Calculated properties

α-Al2O3 (#167), Hf replacing Al next to Y replacing Al, in its lowest form at each charge; HSE06 (remark: its two charges lie on unlike sites or axes; not checked against measurements); ε(0/-1) − E_v 7.43 eV; shift per unit pressure of the (0/-1) defect level measured from the valence band edge, E_T − E_V 23 meV/GPa; pressure coefficient of the energy separation from the (0/-1) level up to the CBM 28 meV/GPa